First-principles data

Formula; Symmetry; Case; measured; Functional; Remark; E_form [eV atom⁻¹]
orthorhombic Sc2AgZn; Cmcm, orthorhombic; -; -; PET-OMat-S (machine-learned potential); -; -0.34
monoclinic MgZrGa6; C2/m, monoclinic; C2/m order; -; PET-OMAD-S (machine-learned potential); -; -0.31
tetragonal VMoPd8; P4/m, tetragonal; -; -; PBEsol; -; -0.17
rhombohedral Pt3Se4; R-3m, rhombohedral; -; -; rev-vdW-DF2; -; -0.33
triclinic C8H5ClAs4; P-1, triclinic; -; -; SOGGA; doubtful: it includes the strain energy of another functional's geometry; 0.40
orthorhombic Nb2O5; Pnma, orthorhombic; -; Nb2O5 (monoclinic): formation enthalpy = -1897 kJ/mol (298 K); MACE-MPA-0 (machine-learned potential); -; -2.66
Pd2AlSi; P21/c; -; -; PBEsol; -; -0.74
hexagonal AgHF2; P63/mmc, hexagonal; -; -; PBEsol; -; -1.26